Simulation summary

[PBEsol] Sr6Si2SO (C2/m) (remark: doubtful: the cell and its end members may not have kept one structure): Sr3SiO–Sr3SiS mixing energy (Imma endmembers as reference) = 25.61 meV/atom